First-principles data

| crystal | space group | theory | calculated E$_{g}$ [eV] |
|---|---|---|---|
| Fe10O11F9 | Pm | r²SCAN+U | 0.91 |